## FeN2 (Pnnm), oxygen dopant on a nitrogen site, sublattice concentration 1/16
rMS-RPBEl results
density of states within about 0.4 eV of the Fermi level: 0.502 states/eV per atom

## (100) Si2C surface (I-4m2), 4.9 Å thick
DFT-r2SCAN results
mean distance to the nearest neighbour: 1.937 Å
distance between the film's outermost nuclei: 4.497 Å
shortest distance between two atoms: 1.831 Å

## Mg4NiAu2 (R-3m)
rMS-RPBEl results
density of states within about 0.2 eV of the Fermi level: 0.360 states/eV per atom

## Po3Bi2 (R-3m), sheet, 3 layers
PBEsol+D3 results
electron affinity: 4.60 eV

## CdZn5Te6 (P3m1), neutral vacant zinc site (site 5 of 5), 36-atom host supercell, chemical potentials taken from the elemental phases
BEEF-vdW results
remark: doubtful: it includes the strain energy of another functional's geometry
formation energy: 2.00 eV

## YSi2, (10-11)-oriented slab, about 8 Å thick, with germanium in place of the outermost silicon
HISS results
work function: 4.04 eV

## (001) Au2Ga5 surface (C2/c), 7.4 Å thick
DFT-HSE06 results
density of states within about 0.2 eV of the Fermi level: 0.327 states/eV per atom

## (100) MgTaRh2 surface (I4/mmm), 8.4 Å thick
DFT-HSE06 results
work function: 4.44 eV

## ZrV3Mo2Ge4 (Amm2)
DFT (LDA) results
remark: doubtful: it includes the strain energy of another functional's geometry
formation energy: -0.27 eV/atom

## (11-20) Mo3MnAl2C2 surface (P3m1), 7.4 Å thick
DFT-HSE06 results
theoretical band gap: 0.00 eV

## (11-20) Ca3SeC3 surface (P-6m2), 8.1 Å thick
TASK results
electron affinity: 0.97 eV

## YRhAuAg (Pmmm), lithium dopant on a silver site, sublattice concentration 1/8
DFT-HSE06 results
remark: doubtful
density of states within about 0.4 eV of the Fermi level: 0.178 states/eV per atom

## Sn4Te5 (P-3m1), sulfur dopant on a tellurium site (site 1 of 3), with 20% sulfur
r²SCAN+rVV10 results
lattice constant a: 4.271 Å
lattice constant c: 17.15 Å
mean distance from the doped site to its 6 nearest neighbours: 2.910 Å
change in volume per atom: -5.512 %

## (100) Ba2Ag2CoO2Se2 surface (I4/mmm), 4.0 Å thick
DFT-PBEsol results
magnetic moment: 0.31 μB/atom

## Y5Ru4Ga (P4/mmm), (110) surface, 9.6 Å film
r²SCAN+SOC results
remark: doubtful: it includes the strain energy of another functional's geometry
surface energy: 1.57 J/m2

## (001) NbIr2 surface (I4_1/amd), 18.0 Å thick
DFT-r2SCAN results
surface energy: 3.02 J/m2